With r2SCAN+rVV10, we obtain for orthorhombic Rb$_{3}$In$_{2}$Sb$_{3}$ (No. 63) a crystal elongation from the Wulff construction of 1.44, an equilibrium crystal shape (ECS) flatness of 1.802, a fractional area of the dominant set of symmetry-equivalent faces on the Wulff polyhedron of 42 %, a weighted surface energy γ̄ (Wulff shape) of 0.31 J/m2, an energy of formation of a 5 nm nanocrystal of -0.400 eV per atom and a sphericity Ψ of the equilibrium particle shape of 0.84. Calculations on tetragonal Mg$_{2}$Ir$_{5}$B$_{2}$As (No. 127) with r²SCAN yield a crystal elongation from the Wulff construction of 1.46, an equilibrium crystal shape (ECS) flatness of 1, a fractional area of the dominant set of symmetry-equivalent faces on the Wulff polyhedron of 62 %, a weighted surface energy γ̄ (Wulff shape) of 1.346 J/m2, an energy of formation of a 5 nm nanocrystal of -0.313 eV per atom and a sphericity Ψ of the equilibrium particle shape of 0.88. With r²SCAN, we obtain for rhombohedral Zr$_{3}$N$_{2}$ (No. 167) a crystal elongation from the Wulff construction of 1.13, an equilibrium crystal shape (ECS) flatness of 1, a weighted surface energy γ̄ (Wulff shape) of 2.02 J/m2, an energy of formation of a 5 nm nanocrystal of -1.346 eV per atom and a sphericity Ψ of the equilibrium particle shape of 0.94. With r²SCAN, we obtain for orthorhombic NbMo$_{2}$B$_{4}$ (No. 71) a crystal elongation from the Wulff construction of 1.06, an equilibrium crystal shape (ECS) flatness of 1.07, a fractional area of the dominant set of symmetry-equivalent faces on the Wulff polyhedron of 64 %, a weighted surface energy γ̄ (Wulff shape) of 2.47 J/m2, an energy of formation of a 5 nm nanocrystal of -0.418 eV per atom and a sphericity Ψ of the equilibrium particle shape of 0.90. Calculations on tetragonal Ta$_{5}$Ge$_{3}$ (No. 140) with r²SCAN yield a crystal elongation from the Wulff construction of 1.03, an equilibrium crystal shape (ECS) flatness of 1, a fractional area of the dominant set of symmetry-equivalent faces on the Wulff polyhedron of 39 %, a weighted surface energy γ̄ (Wulff shape) of 2.074 J/m2, an energy of formation of a 5 nm nanocrystal of -0.149 eV per atom and a sphericity Ψ of the equilibrium particle shape of 0.95. Calculations on tetragonal dichromium boride (Cr$_{2}$B) (No. 140) with r²SCAN yield a crystal elongation from the Wulff construction of 1, an equilibrium crystal shape (ECS) flatness of 1.04, a weighted surface energy γ̄ (Wulff shape) of 3.70 J/m2, an energy of formation of a 5 nm nanocrystal of 0.047 eV per atom, a sphericity Ψ of the equilibrium particle shape of 0.97 and a {001} Wulff area fraction of 3 %. With r²SCAN, we obtain for orthorhombic La$_{3}$IrO$_{7}$ (No. 63) a crystal elongation from the Wulff construction of 1.05, an equilibrium crystal shape (ECS) flatness of 1.06, a fractional area of the dominant set of symmetry-equivalent faces on the Wulff polyhedron of 36 %, a weighted surface energy γ̄ (Wulff shape) of 1.031 J/m2, an energy of formation of a 5 nm nanocrystal of -2.738 eV per atom and a sphericity Ψ of the equilibrium particle shape of 0.92. Calculations on BaLa2PtO5 (P4/mbm) with r²SCAN yield a crystal elongation from the Wulff construction of 1, an equilibrium crystal shape (ECS) flatness of 1.05, a weighted surface energy γ̄ (Wulff shape) of 1.22 J/m2 and an energy of formation of a 5 nm nanocrystal of -2.748 eV per atom. Calculations on KSc4S6 (Cmcm) with r2SCAN+rVV10 yield a crystal elongation from the Wulff construction of 1.08, an equilibrium crystal shape (ECS) flatness of 1.053, a fractional area of the dominant set of symmetry-equivalent faces on the Wulff polyhedron of 43 %, a weighted surface energy γ̄ (Wulff shape) of 0.69 J/m2, an energy of formation of a 5 nm nanocrystal of -1.991 eV per atom and a sphericity Ψ of the equilibrium particle shape of 0.88. With r2SCAN+rVV10, we obtain for tetragonal BiIn$_{4}$Te$_{3}$ (No. 139) a crystal elongation from the Wulff construction of 1, an equilibrium crystal shape (ECS) flatness of 1.039, a weighted surface energy γ̄ (Wulff shape) of 0.45 J/m2, an energy of formation of a 5 nm nanocrystal of -0.204 eV per atom and a sphericity Ψ of the equilibrium particle shape of 0.92. With r²SCAN, we obtain for L12 titanium trialuminide a crystal elongation from the Wulff construction of 1, an equilibrium crystal shape (ECS) flatness of 1, a fractional area of the dominant set of symmetry-equivalent faces on the Wulff polyhedron of 96 %, a weighted surface energy γ̄ (Wulff shape) of 1.093 J/m2, an energy of formation of a 5 nm nanocrystal of -0.261 eV per atom and a sphericity Ψ of the equilibrium particle shape of 0.86. Calculations on orthorhombic YMg$_{4}$Rh (No. 51) with r2SCAN+rVV10 yield a crystal elongation from the Wulff construction of 1.05, an equilibrium crystal shape (ECS) flatness of 1.092, a fractional area of the dominant set of symmetry-equivalent faces on the Wulff polyhedron of 21 %, a weighted surface energy γ̄ (Wulff shape) of 1.11 J/m2, an energy of formation of a 5 nm nanocrystal of -0.096 eV per atom and a sphericity Ψ of the equilibrium particle shape of 0.96. With r²SCAN, we obtain for C54 titanium disilicide a crystal elongation from the Wulff construction of 1.08, an equilibrium crystal shape (ECS) flatness of 1.17, a fractional area of the dominant set of symmetry-equivalent faces on the Wulff polyhedron of 57 %, a weighted surface energy γ̄ (Wulff shape) of 1.755 J/m2, an energy of formation of a 5 nm nanocrystal of -0.329 eV per atom and a sphericity Ψ of the equilibrium particle shape of 0.94. Calculations on orthorhombic Ni$_{3}$O$_{4}$ (No. 65) with r²SCAN yield a crystal elongation from the Wulff construction of 1.14, an equilibrium crystal shape (ECS) flatness of 1.11, a weighted surface energy γ̄ (Wulff shape) of 1.32 J/m2 and an energy of formation of a 5 nm nanocrystal of -1.006 eV per atom. With r²SCAN, we obtain for monoclinic RbCo$_{3}$O$_{6}$ (No. 12) a crystal elongation from the Wulff construction of 1.02, an equilibrium crystal shape (ECS) flatness of 2.16, a fractional area of the dominant set of symmetry-equivalent faces on the Wulff polyhedron of 47 %, a weighted surface energy γ̄ (Wulff shape) of 0.669 J/m2 and an energy of formation of a 5 nm nanocrystal of -1.288 eV per atom. Calculations on Y6NbO12 (R-3) with r²SCAN yield a crystal elongation from the Wulff construction of 1.01, an equilibrium crystal shape (ECS) flatness of 1, a fractional area of the dominant set of symmetry-equivalent faces on the Wulff polyhedron of 74 %, a weighted surface energy γ̄ (Wulff shape) of 0.88 J/m2, an energy of formation of a 5 nm nanocrystal of -3.508 eV per atom and a sphericity Ψ of the equilibrium particle shape of 0.85. With r²SCAN, we obtain for tetragonal Ti$_{3}$Si (No. 86) a crystal elongation from the Wulff construction of 1, an equilibrium crystal shape (ECS) flatness of 1.01, a fractional area of the dominant set of symmetry-equivalent faces on the Wulff polyhedron of 27 %, a weighted surface energy γ̄ (Wulff shape) of 2.07 J/m2, an energy of formation of a 5 nm nanocrystal of -0.263 eV per atom and a sphericity Ψ of the equilibrium particle shape of 0.96. Calculations on Tb4P3S (I4/mmm) with r2SCAN+rVV10 yield a crystal elongation from the Wulff construction of 1.03, an equilibrium crystal shape (ECS) flatness of 1, a weighted surface energy γ̄ (Wulff shape) of 0.98 J/m2, an energy of formation of a 5 nm nanocrystal of -1.867 eV per atom, a sphericity Ψ of the equilibrium particle shape of 0.81 and a {001} Wulff area fraction of 32.6 %. With r2SCAN+rVV10, we obtain for ZrAsTe (Immm) a crystal elongation from the Wulff construction of 1.22, an equilibrium crystal shape (ECS) flatness of 1.84, a fractional area of the dominant set of symmetry-equivalent faces on the Wulff polyhedron of 64 %, a weighted surface energy γ̄ (Wulff shape) of 0.70 J/m2, an energy of formation of a 5 nm nanocrystal of -0.884 eV per atom and a sphericity Ψ of the equilibrium particle shape of 0.80. Calculations on L21 ThAu$_{2}$In with r²SCAN yield a crystal elongation from the Wulff construction of 1, an equilibrium crystal shape (ECS) flatness of 1, a weighted surface energy γ̄ (Wulff shape) of 1.038 J/m2, an energy of formation of a 5 nm nanocrystal of -0.514 eV per atom and a sphericity Ψ of the equilibrium particle shape of 0.97. With r2SCAN+rVV10, we obtain for hexagonal palladium monoselenide (PdSe) (No. 194) (remark: with most of the surface rearranged) a crystal elongation from the Wulff construction of 1.07, an equilibrium crystal shape (ECS) flatness of 1, a fractional area of the dominant set of symmetry-equivalent faces on the Wulff polyhedron of 35 %, a weighted surface energy γ̄ (Wulff shape) of 0.727 J/m2, an energy of formation of a 5 nm nanocrystal of -0.206 eV per atom and a sphericity Ψ of the equilibrium particle shape of 0.96. Calculations on orthorhombic LaAu (No. 63) with r2SCAN+rVV10 yield a crystal elongation from the Wulff construction of 1.08, an equilibrium crystal shape (ECS) flatness of 1.024, a fractional area of the dominant set of symmetry-equivalent faces on the Wulff polyhedron of 39 %, a weighted surface energy γ̄ (Wulff shape) of 1.05 J/m2, an energy of formation of a 5 nm nanocrystal of -0.638 eV per atom and a sphericity Ψ of the equilibrium particle shape of 0.92. Calculations on orthorhombic BaZnGa (No. 44) with r2SCAN+rVV10 yield a crystal elongation from the Wulff construction of 1.44, an equilibrium crystal shape (ECS) flatness of 1.01, a fractional area of the dominant set of symmetry-equivalent faces on the Wulff polyhedron of 57 %, a weighted surface energy γ̄ (Wulff shape) of 0.63 J/m2, an energy of formation of a 5 nm nanocrystal of -0.245 eV per atom and a sphericity Ψ of the equilibrium particle shape of 0.88. Calculations on cubic CrFe$_{3}$ (No. 221) with r²SCAN yield a crystal elongation from the Wulff construction of 1, an equilibrium crystal shape (ECS) flatness of 1, a weighted surface energy γ̄ (Wulff shape) of 2.385 J/m2, an energy of formation of a 5 nm nanocrystal of 0.375 eV per atom and a sphericity Ψ of the equilibrium particle shape of 0.98. With r2SCAN+rVV10, we obtain for tetragonal CaHg$_{2}$Bi (No. 139) a crystal elongation from the Wulff construction of 1, an equilibrium crystal shape (ECS) flatness of 1.035, a fractional area of the dominant set of symmetry-equivalent faces on the Wulff polyhedron of 40 %, a weighted surface energy γ̄ (Wulff shape) of 0.60 J/m2, an energy of formation of a 5 nm nanocrystal of -0.345 eV per atom and a sphericity Ψ of the equilibrium particle shape of 0.95. With r²SCAN, we obtain for HfZr5C5 (C2/m) a crystal elongation from the Wulff construction of 1.06, an equilibrium crystal shape (ECS) flatness of 1.07, a fractional area of the dominant set of symmetry-equivalent faces on the Wulff polyhedron of 35.9 %, a weighted surface energy γ̄ (Wulff shape) of 1.76 J/m2, an energy of formation of a 5 nm nanocrystal of -0.706 eV per atom and a sphericity Ψ of the equilibrium particle shape of 0.81. Calculations on G-phase Hf$_{6}$Co$_{16}$Si$_{7}$ with r²SCAN yield a crystal elongation from the Wulff construction of 1, an equilibrium crystal shape (ECS) flatness of 1, a weighted surface energy γ̄ (Wulff shape) of 2.488 J/m2 and an energy of formation of a 5 nm nanocrystal of -0.363 eV per atom. With r²SCAN, we obtain for ThSe (Fm-3m) a crystal elongation from the Wulff construction of 1, an equilibrium crystal shape (ECS) flatness of 1, a fractional area of the dominant set of symmetry-equivalent faces on the Wulff polyhedron of 77 %, a weighted surface energy γ̄ (Wulff shape) of 0.79 J/m2 and an energy of formation of a 5 nm nanocrystal of -1.539 eV per atom. Calculations on monoclinic FeSi$_{3}$ (No. 11) with r²SCAN yield a crystal elongation from the Wulff construction of 1.02, an equilibrium crystal shape (ECS) flatness of 1.06, a fractional area of the dominant set of symmetry-equivalent faces on the Wulff polyhedron of 24 %, a weighted surface energy γ̄ (Wulff shape) of 1.59 J/m2, an energy of formation of a 5 nm nanocrystal of 0.086 eV per atom and a sphericity Ψ of the equilibrium particle shape of 0.94. With r²SCAN, we obtain for hexagonal Y$_{5}$Ge$_{3}$ (No. 193) a crystal elongation from the Wulff construction of 1, an equilibrium crystal shape (ECS) flatness of 1.26, a fractional area of the dominant set of symmetry-equivalent faces on the Wulff polyhedron of 26 %, a weighted surface energy γ̄ (Wulff shape) of 1.291 J/m2, an energy of formation of a 5 nm nanocrystal of -0.676 eV per atom and a sphericity Ψ of the equilibrium particle shape of 0.97. With r²SCAN, we obtain for rhombohedral Mg$_{4}$Ni$_{5}$Sb$_{4}$ (No. 160) a crystal elongation from the Wulff construction of 1, an equilibrium crystal shape (ECS) flatness of 1.06, a fractional area of the dominant set of symmetry-equivalent faces on the Wulff polyhedron of 35 %, a weighted surface energy γ̄ (Wulff shape) of 1.038 J/m2, an energy of formation of a 5 nm nanocrystal of -0.234 eV per atom and a sphericity Ψ of the equilibrium particle shape of 0.94. Calculations on Y2Ni5Cu5 (Pmmm) with r²SCAN yield a crystal elongation from the Wulff construction of 1.04, an equilibrium crystal shape (ECS) flatness of 1.02, a weighted surface energy γ̄ (Wulff shape) of 1.836 J/m2, an energy of formation of a 5 nm nanocrystal of -0.053 eV per atom and a sphericity Ψ of the equilibrium particle shape of 0.96.